Relaxed structures from a DFT study of NH2NH adsorbed on Ru(10-15) precovered with 1.2 dmbd per nm²

They can include metastable forms and reference structures, such as a clean host or a free molecule. Learned potentials proposed many of the starting structures, and made any amorphous part.

A slab (C12H23N2Ru100), relaxed in rev-vdW-DF2 with the first 50 atoms held:
137
Lattice="14.2115 0 0 -6.4626 11.9131 0 0 0 25" pbc="T T F"
Ru 7.378 0.919 6
Ru 6.086 3.301 6
Ru 4.793 5.684 6
Ru 3.501 8.067 6
Ru 2.208 10.449 6
Ru 0.273 0.148 6.134
Ru -1.02 2.53 6.134
Ru -2.312 4.913 6.134
Ru -3.605 7.296 6.134
Ru -4.897 9.678 6.134
Ru 4.793 1.058 6.803
Ru 3.501 3.441 6.803
Ru 2.208 5.824 6.803
Ru 0.916 8.206 6.803
Ru -0.377 10.589 6.803
Ru 11.899 0.287 6.937
Ru 10.607 2.67 6.937
Ru 9.314 5.053 6.937
Ru 8.022 7.435 6.937
Ru 6.729 9.818 6.937
Ru 2.208 1.198 7.607
Ru 0.916 3.581 7.607
Ru -0.377 5.963 7.607
Ru -1.669 8.346 7.607
Ru -2.962 10.729 7.607
Ru 9.314 0.427 7.741
Ru 8.022 2.81 7.741
Ru 6.729 5.192 7.741
Ru 5.437 7.575 7.741
Ru 4.144 9.957 7.741
Ru -0.377 1.338 8.411
Ru -1.669 3.72 8.411
Ru -2.962 6.103 8.411
Ru -4.254 8.485 8.411
Ru -5.547 10.868 8.411
Ru 6.729 0.567 8.544
Ru 5.437 2.949 8.544
Ru 4.144 5.332 8.544
Ru 2.852 7.714 8.544
Ru 1.559 10.097 8.544
Ru 11.25 1.477 9.214
Ru 9.957 3.86 9.214
Ru 8.665 6.242 9.214
Ru 7.372 8.625 9.214
Ru 6.08 11.008 9.214
Ru 4.144 0.706 9.348
Ru 2.852 3.089 9.348
Ru 1.559 5.471 9.348
Ru 0.267 7.854 9.348
Ru -1.026 10.237 9.348
Ru 8.664 1.608 10.019
Ru 7.372 4.017 10.029
Ru 6.114 6.388 10.04
Ru 4.799 8.76 10.013
Ru 3.5 11.147 10.018
Ru 1.566 0.854 10.118
Ru 0.27 3.235 10.124
Ru -1.02 5.609 10.121
Ru -2.316 7.997 10.112
Ru -3.606 10.38 10.113
Ru 6.077 1.759 10.763
Ru 4.784 4.139 10.783
Ru 3.491 6.523 10.796
Ru 2.196 8.904 10.791
Ru 0.907 11.291 10.773
Ru 13.178 0.989 10.937
Ru 10.589 5.746 10.941
Ru 9.301 8.137 10.943
Ru 8.008 10.509 10.947
Ru 11.876 3.374 10.959
Ru 3.493 1.876 11.648
Ru -0.408 9.02 11.616
Ru -1.686 11.425 11.613
Ru 10.581 1.112 11.722
Ru 9.299 3.462 11.686
Ru 2.173 4.265 11.658
Ru 0.89 6.652 11.65
Ru 6.706 8.28 11.745
Ru 5.411 10.651 11.715
Ru 7.995 5.842 11.889
Ru 0.881 2.032 12.329
Ru -1.694 6.787 12.339
Ru -2.981 9.197 12.331
Ru -4.255 11.566 12.319
Ru -0.44 4.395 12.354
Ru 7.954 1.253 12.47
Ru 6.64 3.583 12.483
Ru 5.355 6.012 12.479
Ru 4.081 8.39 12.476
Ru 2.813 10.779 12.463
Ru 11.225 4.609 13.133
Ru 10.054 7.023 13.07
Ru 8.73 9.391 13.118
Ru 7.454 11.727 13.145
Ru 12.599 2.205 13.155
Ru 4.178 3.829 13.227
Ru 2.889 6.192 13.232
Ru 5.424 1.413 13.309
Ru 1.612 8.553 13.264
Ru 0.269 10.927 13.293
N 8.665 5.811 13.952
H 8.837 3.79 14.294
N 9.408 4.648 14.438
H 7.966 6.107 14.645
H 4.708 11.05 14.809
H -2.012 10.087 15.048
H 5.697 9.627 15.141
C 0.674 9.741 15.14
C 8.084 10.765 15.065
H 11.094 1.239 15.174
C 12.048 1.776 15.181
C 6.818 11.473 15.156
C 13.277 1.02 15.251
H 8.02 9.676 15.287
H -2.847 11.629 15.256
C -0.697 11.84 15.332
H 8.404 0.983 15.394
H 1.225 1.409 15.418
C 5.642 1.367 15.447
H 9.621 4.768 15.439
H -0.191 9.111 15.369
C 5.556 10.685 15.408
C 0.599 11.176 15.383
H 1.636 9.281 15.453
H -5.22 11.219 15.466
C -1.969 11.049 15.578
H 12.026 2.715 15.747
H 0.192 2.818 15.691
H 2.727 11.33 15.659
C 0.268 1.734 15.848
H 6.515 1.944 15.763
H 4.707 1.729 15.89
C 1.821 11.912 15.874
H 5.283 10.749 16.478
H -2.061 10.85 16.663
H 0.297 1.54 16.936
H 8.222 0.154 16.968

A slab (C12H23N2Ru100), relaxed in rev-vdW-DF2 with the first 50 atoms held:
137
Lattice="14.2115 0 0 -6.4626 11.9131 0 0 0 25" pbc="T T F"
Ru 7.378 0.919 6
Ru 6.086 3.301 6
Ru 4.793 5.684 6
Ru 3.501 8.067 6
Ru 2.208 10.449 6
Ru 0.273 0.148 6.134
Ru -1.02 2.53 6.134
Ru -2.312 4.913 6.134
Ru -3.605 7.296 6.134
Ru -4.897 9.678 6.134
Ru 4.793 1.058 6.803
Ru 3.501 3.441 6.803
Ru 2.208 5.824 6.803
Ru 0.916 8.206 6.803
Ru -0.377 10.589 6.803
Ru 11.899 0.287 6.937
Ru 10.607 2.67 6.937
Ru 9.314 5.053 6.937
Ru 8.022 7.435 6.937
Ru 6.729 9.818 6.937
Ru 2.208 1.198 7.607
Ru 0.916 3.581 7.607
Ru -0.377 5.963 7.607
Ru -1.669 8.346 7.607
Ru -2.962 10.729 7.607
Ru 9.314 0.427 7.741
Ru 8.022 2.81 7.741
Ru 6.729 5.192 7.741
Ru 5.437 7.575 7.741
Ru 4.144 9.957 7.741
Ru -0.377 1.338 8.411
Ru -1.669 3.72 8.411
Ru -2.962 6.103 8.411
Ru -4.254 8.485 8.411
Ru -5.547 10.868 8.411
Ru 6.729 0.567 8.544
Ru 5.437 2.949 8.544
Ru 4.144 5.332 8.544
Ru 2.852 7.714 8.544
Ru 1.559 10.097 8.544
Ru 11.25 1.477 9.214
Ru 9.957 3.86 9.214
Ru 8.665 6.242 9.214
Ru 7.372 8.625 9.214
Ru 6.08 11.008 9.214
Ru 4.144 0.706 9.348
Ru 2.852 3.089 9.348
Ru 1.559 5.471 9.348
Ru 0.267 7.854 9.348
Ru -1.026 10.237 9.348
Ru 8.671 1.617 10.021
Ru 7.373 4.01 10.018
Ru 6.095 6.389 10.019
Ru 4.801 8.766 10.012
Ru 3.502 11.151 10.016
Ru 1.567 0.854 10.12
Ru 0.275 3.234 10.121
Ru -1.026 5.611 10.116
Ru -2.315 7.995 10.118
Ru -3.608 10.382 10.116
Ru 6.078 1.76 10.766
Ru 4.804 4.137 10.773
Ru 3.495 6.523 10.782
Ru 2.19 8.901 10.793
Ru 0.903 11.292 10.774
Ru 13.174 0.979 10.945
Ru 11.89 3.353 10.938
Ru 10.59 5.738 10.919
Ru 9.299 8.119 10.947
Ru 7.998 10.513 10.942
Ru 2.166 4.268 11.639
Ru -0.403 9.013 11.618
Ru -1.699 11.416 11.631
Ru 10.574 1.111 11.73
Ru 3.49 1.86 11.65
Ru 9.279 3.494 11.708
Ru 8.012 5.874 11.726
Ru 0.88 6.653 11.658
Ru 6.712 8.269 11.745
Ru 5.406 10.648 11.748
Ru 0.867 2.021 12.343
Ru -0.392 4.413 12.324
Ru -1.715 6.798 12.329
Ru -3.001 9.174 12.329
Ru -4.301 11.551 12.337
Ru 7.964 1.255 12.465
Ru 6.701 3.61 12.461
Ru 5.374 6.019 12.524
Ru 4.08 8.446 12.456
Ru 2.824 10.78 12.456
Ru 12.602 2.214 13.123
Ru 11.281 4.561 13.143
Ru 10.027 6.981 13.145
Ru 8.698 9.368 13.091
Ru 7.417 11.735 13.092
Ru 4.135 3.772 13.213
Ru 2.921 6.205 13.24
Ru 5.456 1.402 13.294
Ru 1.616 8.552 13.266
Ru 0.278 10.927 13.285
N 4.628 6.062 14.515
H 8.877 3.69 14.83
C 11.547 3.332 15
H 8.04 5.23 15.043
N 4.704 4.727 15.086
C 0.781 9.768 15.133
H -1.9 10.157 15.14
H 10.671 2.71 15.202
C 11.478 4.768 15.248
C 10.183 5.436 15.171
H 4.915 6.783 15.188
H 8.551 1.019 15.277
H 12.496 2.862 15.34
C 10.05 6.873 15.29
C 0.744 11.212 15.338
C -0.548 11.89 15.335
C 5.816 1.423 15.418
H 5.659 4.502 15.396
C 8.907 4.641 15.383
H -1.411 6.501 15.363
H -0.078 9.162 15.441
H 1.753 9.302 15.411
H 2.897 11.365 15.429
H -2.707 11.704 15.391
H -0.599 4.936 15.508
C 8.47 0.022 15.74
H 6.713 1.987 15.691
H 9.089 7.23 15.683
H -3.31 7.452 15.659
C -1.816 11.12 15.664
C -1.513 5.486 15.775
H 4.906 1.797 15.904
H 4.045 4.617 15.868
H 8.793 4.425 16.463
H 8.504 0.151 16.838
H -1.847 10.926 16.753
H -1.566 5.565 16.878

A slab (C12H23N2Ru100), relaxed in rev-vdW-DF2 with the first 50 atoms held:
137
Lattice="14.2115 0 0 -6.4626 11.9131 0 0 0 25" pbc="T T F"
Ru 7.378 0.919 6
Ru 6.086 3.301 6
Ru 4.793 5.684 6
Ru 3.501 8.067 6
Ru 2.208 10.449 6
Ru 0.273 0.148 6.134
Ru -1.02 2.53 6.134
Ru -2.312 4.913 6.134
Ru -3.605 7.296 6.134
Ru -4.897 9.678 6.134
Ru 4.793 1.058 6.803
Ru 3.501 3.441 6.803
Ru 2.208 5.824 6.803
Ru 0.916 8.206 6.803
Ru -0.377 10.589 6.803
Ru 11.899 0.287 6.937
Ru 10.607 2.67 6.937
Ru 9.314 5.053 6.937
Ru 8.022 7.435 6.937
Ru 6.729 9.818 6.937
Ru 2.208 1.198 7.607
Ru 0.916 3.581 7.607
Ru -0.377 5.963 7.607
Ru -1.669 8.346 7.607
Ru -2.962 10.729 7.607
Ru 9.314 0.427 7.741
Ru 8.022 2.81 7.741
Ru 6.729 5.192 7.741
Ru 5.437 7.575 7.741
Ru 4.144 9.957 7.741
Ru -0.377 1.338 8.411
Ru -1.669 3.72 8.411
Ru -2.962 6.103 8.411
Ru -4.254 8.485 8.411
Ru -5.547 10.868 8.411
Ru 6.729 0.567 8.544
Ru 5.437 2.949 8.544
Ru 4.144 5.332 8.544
Ru 2.852 7.714 8.544
Ru 1.559 10.097 8.544
Ru 11.25 1.477 9.214
Ru 9.957 3.86 9.214
Ru 8.665 6.242 9.214
Ru 7.372 8.625 9.214
Ru 6.08 11.008 9.214
Ru 4.144 0.706 9.348
Ru 2.852 3.089 9.348
Ru 1.559 5.471 9.348
Ru 0.267 7.854 9.348
Ru -1.026 10.237 9.348
Ru 8.674 1.619 10.015
Ru 7.374 4.002 10.018
Ru 6.084 6.386 10.022
Ru 4.795 8.773 10.017
Ru 3.5 11.155 10.009
Ru 1.56 0.846 10.113
Ru 0.271 3.235 10.117
Ru -1.013 5.616 10.119
Ru -2.312 8.004 10.12
Ru -3.605 10.374 10.124
Ru 6.075 1.755 10.793
Ru 4.78 4.147 10.777
Ru 3.498 6.53 10.764
Ru 2.204 8.905 10.79
Ru 0.91 11.289 10.792
Ru 11.888 3.367 10.947
Ru 10.597 5.743 10.944
Ru 8.014 10.514 10.937
Ru 13.174 0.983 10.95
Ru 9.305 8.127 10.958
Ru 3.473 1.879 11.612
Ru 2.186 4.274 11.621
Ru 10.59 1.118 11.73
Ru 9.289 3.494 11.723
Ru 7.999 5.882 11.72
Ru 0.909 6.641 11.654
Ru 6.718 8.261 11.72
Ru -0.406 9.033 11.661
Ru 5.423 10.642 11.717
Ru -1.694 11.423 11.652
Ru 0.909 2.043 12.321
Ru -0.421 4.402 12.345
Ru -1.693 6.789 12.333
Ru -4.286 11.561 12.329
Ru -3.009 9.178 12.354
Ru 7.962 1.251 12.478
Ru 6.7 3.63 12.461
Ru 5.388 6.019 12.465
Ru 4.087 8.397 12.473
Ru 2.796 10.78 12.47
Ru 12.612 2.193 13.129
Ru 11.306 4.597 13.122
Ru 10.043 6.923 13.133
Ru 7.421 11.769 13.149
Ru 1.607 8.599 13.227
Ru 8.714 9.372 13.155
Ru 0.313 10.964 13.227
Ru 5.497 1.407 13.268
Ru 4.156 3.788 13.292
Ru 2.866 6.189 13.295
H 9.334 4.014 14.777
N 9.508 6.075 14.849
H 5.361 9.741 14.849
N 10.059 4.742 14.891
H 8.5 6.028 15.047
C 13.353 0.882 15.069
C 4.621 2.632 15.141
H 1.947 3.039 15.111
H 4.661 11.347 15.074
C 6.821 11.345 15.146
H 7.098 8.603 15.166
C 8.056 9.133 15.18
H 12.387 1.396 15.272
C 3.299 4.764 15.338
H 5.942 5.786 15.315
C 8.059 10.571 15.259
H 1.77 0.292 15.448
H 3.757 2.027 15.436
H 5.586 2.158 15.427
C 4.585 4.075 15.351
H 1.139 4.587 15.369
C 3.205 6.208 15.422
C 5.482 10.69 15.394
H -0.005 1.41 15.498
H 6.729 4.202 15.479
C 2.024 3.997 15.647
H 4.098 6.781 15.687
H 8.852 8.606 15.716
H -4.033 10.583 15.71
H 10.57 4.597 15.771
C 5.846 4.79 15.779
H 2.295 6.597 15.894
C -4.917 11.215 15.867
H 5.368 10.484 16.475
H 1.982 3.792 16.734
H 5.863 4.917 16.877
H -5.072 11.331 16.957

A slab (C12H23N2Ru100), relaxed in rev-vdW-DF2 with the first 50 atoms held:
137
Lattice="14.2115 0 0 -6.4626 11.9131 0 0 0 25" pbc="T T F"
Ru 7.378 0.919 6
Ru 6.086 3.301 6
Ru 4.793 5.684 6
Ru 3.501 8.067 6
Ru 2.208 10.449 6
Ru 0.273 0.148 6.134
Ru -1.02 2.53 6.134
Ru -2.312 4.913 6.134
Ru -3.605 7.296 6.134
Ru -4.897 9.678 6.134
Ru 4.793 1.058 6.803
Ru 3.501 3.441 6.803
Ru 2.208 5.824 6.803
Ru 0.916 8.206 6.803
Ru -0.377 10.589 6.803
Ru 11.899 0.287 6.937
Ru 10.607 2.67 6.937
Ru 9.314 5.053 6.937
Ru 8.022 7.435 6.937
Ru 6.729 9.818 6.937
Ru 2.208 1.198 7.607
Ru 0.916 3.581 7.607
Ru -0.377 5.963 7.607
Ru -1.669 8.346 7.607
Ru -2.962 10.729 7.607
Ru 9.314 0.427 7.741
Ru 8.022 2.81 7.741
Ru 6.729 5.192 7.741
Ru 5.437 7.575 7.741
Ru 4.144 9.957 7.741
Ru -0.377 1.338 8.411
Ru -1.669 3.72 8.411
Ru -2.962 6.103 8.411
Ru -4.254 8.485 8.411
Ru -5.547 10.868 8.411
Ru 6.729 0.567 8.544
Ru 5.437 2.949 8.544
Ru 4.144 5.332 8.544
Ru 2.852 7.714 8.544
Ru 1.559 10.097 8.544
Ru 11.25 1.477 9.214
Ru 9.957 3.86 9.214
Ru 8.665 6.242 9.214
Ru 7.372 8.625 9.214
Ru 6.08 11.008 9.214
Ru 4.144 0.706 9.348
Ru 2.852 3.089 9.348
Ru 1.559 5.471 9.348
Ru 0.267 7.854 9.348
Ru -1.026 10.237 9.348
Ru 8.665 1.608 10.016
Ru 7.374 4.015 10.022
Ru 6.117 6.383 10.039
Ru 4.8 8.754 10.02
Ru 3.499 11.147 10.024
Ru 1.564 0.847 10.116
Ru 0.274 3.235 10.126
Ru -1.015 5.611 10.12
Ru -2.314 7.993 10.114
Ru -3.612 10.378 10.116
Ru 6.073 1.751 10.797
Ru 4.783 4.14 10.787
Ru 3.496 6.527 10.796
Ru 2.206 8.903 10.764
Ru 0.911 11.277 10.772
Ru 13.166 0.996 10.941
Ru 10.6 5.736 10.938
Ru 9.296 8.146 10.949
Ru 7.998 10.518 10.92
Ru 11.873 3.378 10.958
Ru 0.896 6.665 11.65
Ru -0.405 9.03 11.621
Ru -1.713 11.426 11.61
Ru 10.577 1.104 11.726
Ru 3.476 1.883 11.65
Ru 9.297 3.459 11.69
Ru 2.175 4.266 11.657
Ru 6.712 8.284 11.736
Ru 5.403 10.637 11.706
Ru 8.008 5.846 11.889
Ru 0.895 2.04 12.321
Ru -1.681 6.781 12.337
Ru -2.982 9.204 12.331
Ru -4.289 11.542 12.328
Ru -0.436 4.396 12.354
Ru 7.983 1.252 12.459
Ru 6.652 3.575 12.479
Ru 5.362 6.003 12.48
Ru 4.094 8.376 12.477
Ru 2.806 10.761 12.467
Ru 12.608 2.205 13.13
Ru 11.238 4.596 13.134
Ru 10.08 7.008 13.065
Ru 8.734 9.388 13.147
Ru 7.382 11.747 13.145
Ru 4.184 3.81 13.229
Ru 2.904 6.179 13.232
Ru 5.451 1.44 13.271
Ru 1.571 8.552 13.292
Ru 0.262 10.937 13.283
N 8.679 5.815 13.95
H 8.846 3.793 14.301
N 9.42 4.65 14.437
H 7.989 6.118 14.649
H 5.333 10.268 14.834
C 12.979 0.766 15.003
C 6.016 0.039 15.139
H 6.127 8.716 15.08
H -1.561 9.476 15.126
H 11.98 0.38 15.226
C 7.507 10.382 15.181
C 7.677 11.828 15.248
H 13.122 1.819 15.333
C 8.625 9.469 15.289
C 0.626 9.684 15.337
C 0.748 11.139 15.341
H 2.921 11.357 15.273
H 2.104 0.044 15.37
H 6.143 1.106 15.427
H 9.638 4.774 15.436
H -0.693 7.964 15.391
C 1.79 8.824 15.418
C 6.135 9.77 15.395
H -1.423 11.552 15.433
H 8.489 0.958 15.469
H 1.262 1.596 15.484
H 8.384 8.475 15.686
C -0.708 9.031 15.658
H 2.756 9.266 15.674
H -4.629 9.848 15.66
C 1.204 0.534 15.768
C 2.037 11.807 15.753
H 1.626 7.85 15.893
H 5.885 9.816 16.472
H -0.895 9.116 16.745
H 2.171 11.736 16.849
H 1.235 0.468 16.872
